First-principles data

At the r2SCAN meta-GGA level, BaLaCuTiO6 (P4/mmm) shows a net magnetization of 0.00 Bohr magnetons per atom.
According to r2SCAN meta-GGA, tetragonal MgAu2GeS4 (I-42m, tetragonal) has a net magnetization of 0.00 Bohr magnetons per atom.
According to r²SCAN+rVV10, tetragonal Li2ZnSe2 (P-4m2, tetragonal) has a net magnetization of 0.00 Bohr magnetons per atom.
According to r2SCAN meta-GGA, orthorhombic CsSc4GeN3 (Cmcm, orthorhombic) has a net magnetization of 0.00 Bohr magnetons per atom.
At the r2SCAN meta-GGA level, tetragonal MgS (P4/m, tetragonal) shows a net magnetization of 0.00 Bohr magnetons per atom.
According to HSE06+D3, trigonal GaSn3I3Br2Cl4 (P-3, trigonal) has a net magnetization of 0.00 Bohr magnetons per atom.
According to r²SCAN+rVV10, delta-AuSn (P63/mmc) has a net magnetization of 0.00 Bohr magnetons per atom.
According to r2SCAN meta-GGA, orthorhombic RbCa2Au4 (Immm, orthorhombic) has a net magnetization of 0.00 Bohr magnetons per atom.
According to r²SCANh, orthorhombic CdZnAsI (Pna21, orthorhombic) has a net magnetization of 0.00 Bohr magnetons per atom.
According to r²SCAN+rVV10, rhombohedral Tl2Zr8Te9 (R3m, rhombohedral) has a net magnetization of 0.00 Bohr magnetons per atom.
At the r²SCANh level, TlSb31O48 (P1) shows a net magnetization of 0.00 Bohr magnetons per atom.
At the r2SCAN meta-GGA level, trigonal MgZn2As2 (P-3m1, trigonal) shows a net magnetization of 0.00 Bohr magnetons per atom.
At the r2SCAN meta-GGA level, BiAs3O9 (Cc) shows a net magnetization of 0.00 Bohr magnetons per atom.
According to r2SCAN meta-GGA, rhombohedral Ba2Cu2Te (R-3m, rhombohedral) has a net magnetization of 0.00 Bohr magnetons per atom.
At the r²SCAN+rVV10 level, trigonal Na3Si2B6 (P-3m1, trigonal) shows a net magnetization of 0.00 Bohr magnetons per atom.
According to r2SCAN meta-GGA, monoclinic Sr2Cu2ThS5 (C2/m, monoclinic) has a net magnetization of 0.00 Bohr magnetons per atom.
At the r²SCAN+U level, rhombohedral MnFeMoSb2(PO4)6 (R3, rhombohedral) (remark: the magnetic order is undecided) shows a net magnetization of 0.09 Bohr magnetons per atom.
At the r²SCAN+U+rVV10 level, monoclinic BiCu2O3 (P21/m, monoclinic) shows a net magnetization of 0.00 Bohr magnetons per atom.
According to r²SCAN+rVV10, hexagonal CsTa8Si8N20 (P-6m2, hexagonal) (remark: the magnetic order is undecided) has a net magnetization of 0.05 Bohr magnetons per atom.
At the r²SCAN+rVV10 level, orthorhombic Li2PbTeO6 (Pnn2, orthorhombic) shows a net magnetization of 0.00 Bohr magnetons per atom.
According to r2SCAN meta-GGA, monoclinic Mg2SnSe3 (C2/c, monoclinic) has a net magnetization of 0.00 Bohr magnetons per atom.
According to r2SCAN meta-GGA, cubic TiCoBi (F-43m, cubic) has a net magnetization of 0.00 Bohr magnetons per atom.
At the r2SCAN meta-GGA level, Fe4As5Se3 (P1) shows a net magnetization of 0.02 Bohr magnetons per atom.
According to r2SCAN meta-GGA, CsZr9Bi6N6 (P31m) has a net magnetization of 0.00 Bohr magnetons per atom.